Within r2SCAN+rVV10, the reaction Hf-O + HF → Hf-F + H-O of one molecule with one Hf-O bond in vitreous HfO2 (at one 2.25 Å bond picked as typical, with the attacked Hf bonded to 7 O, and the leaving O to 4 Hf at angles of 94°, 102° and 125° to the bond, in the product) (remark: a learned potential made the glass; other bonds change too; the molecule splits at another bond first) is found to have a d(Hf–O) between the attacked and leaving atoms of 2.96 Å, an interatomic distance from the attacked Hf center to the F of the reacting molecule of 2.26 Å, a distance of the transferred hydrogen atom from the molecule's fluorine atom of 3.58 Å and a distance of the transferred hydrogen atom from the leaving oxygen atom of 1.03 Å. Within r2SCAN+rVV10, the reaction Hf-O + H2O → Hf-OH + H-O of one molecule with one Hf-O bond in vitreous HfSiO4 (at one 2.24 Å bond picked as typical, with the attacked Hf bonded to 6 O, and the leaving O to 1 Si and 2 Hf at angles of 104° and 127° to the bond, with the molecule beside it, before it reacts) (remark: a learned potential made the glass; other bonds change too) is found to have a d(Hf–O) between the attacked and leaving atoms of 2.18 Å, an interatomic distance from the attacked Hf center to the O of the reacting molecule of 4.56 Å, a distance of the transferred hydrogen atom from the molecule's oxygen atom of 0.98 Å and a distance of the transferred hydrogen atom from the leaving oxygen atom of 2.69 Å.